First-principles data

HSE06 run on TiPtSi (F-43m) finished: calculated direct gap Eg,dir = 2.666 eV